First-principles data

DFT-r2SCAN predicts that the (111) facet of C15 Laves phase Pd₂Ba in Fd3̄m, No. 227 has a surface energy of 0.8 J/m2.